Compound; Space group; Case; Functional; Result; experiment
LaSc3Se6; P21/m; -; DFT-HSE06; "calculated Eg^dir 1.01 eV; calculated SOC-corrected band gap 0.95 eV"; -
cubic Au₃HfTe₄; #215; (111)-oriented surface; DFT-r2SCAN; surface energy σ 0.39 J/m^2; -
V3GaN; Cmcm; (001) surface; DFT-r2SCAN; surface energy σ 2.14 J/m^2; -
monoclinic Hf₅NbN₆; #12; (131)-oriented surface; DFT-r2SCAN; work function 2.19 eV; -
tetragonal Ta₅GaGe₂; #140; -; DFT-r2SCAN; cell volume per atom 16.5 A^3/atom; -
trigonal MnFe₅Ge₃; #162; (0001)-oriented surface; RPBE; DFT-RPBE adsorption energy E_ads of O 0.463 eV; -
orthorhombic TlCu₂O₂; #74; -; DFT-r2SCAN; "shear modulus μ 12 GPa; Young's modulus (Y) 33 GPa"; -
YAgSn; P63mc; -; r2SCAN+rVV10; "shear modulus μ 48 GPa; Young's modulus (Y) 120 GPa"; -
NaBa4Al2B8O18Br3; P42nm; (110) surface; DFT-r2SCAN; E_vac − E_VBM 6.45 eV; -
cubic Ti₆PtSb; #200; (100)-oriented surface; DFT-r2SCAN; surface energy σ 1.90 J/m^2; -
monoclinic Cu₂HgSiTeS₃; #8; -; DFT-r2SCAN; "calculated Eg^dir 0.56 eV; calculated SOC-corrected band gap 0.52 eV"; -
monoclinic Bi₃SbSe₃; #11; -; r2SCAN+rVV10; "shear modulus μ 16 GPa; Young's modulus (Y) 40 GPa"; -
orthorhombic LiCa₂Si₃; #58; -; DFT-r2SCAN; formation energy per atom -0.52 eV atom⁻¹; -
Mn6Rh5Al; Cmmm; -; DFT-r2SCAN; cell volume per atom 13.8 A^3/atom; -
rhombohedral barium stannate; #148; -; DFT-HSE06; calculated energy band gap 4.48 eV; BaSnO3 (Pm-3m): band gap 3.0 eV
monoclinic Zr₅O₂N₅; #12; -; DFT-r2SCAN; "shear modulus μ 128 GPa; Young's modulus (Y) 326 GPa"; -
Cu2AgSn; P63/mmc; -; DFT-r2SCAN; magnetic moment per atom 0.00 μB/atom; -
monoclinic SnNbO₄; #8; -; DFT-r2SCAN; formation energy per atom -2.31 eV atom⁻¹; -
orthorhombic TiTa₂Mo; #71; -; DFT-r2SCAN; magnetic moment per atom 0.00 μB/atom; -
trigonal RhCu₂; #164; (011̄1)-oriented surface; DFT-r2SCAN; surface energy σ 1.74 J/m^2; -
tetragonal CuAlSnSe₄; #82; neutral selenium monovacancy (V_Se), Se-rich; DFT-r2SCAN; defect formation energy 2.09 eV; -
SrZrF6; Cmme; -; DFT-r2SCAN; "density 4.42 g/cm3; decomposition energy ΔEd (compound minus competing phases) -9 meV per atom; atomisation energy per atom 5.74 eV atom⁻¹"; -
tetragonal Pt₄Cu₃Ge; #123; -; DFT-r2SCAN; cell volume per atom 13.9 A^3/atom; -
rhombohedral Na₂GeTeO₆; #146; -; DFT-HSE06; magnetic moment per atom 0.00 μB/atom; -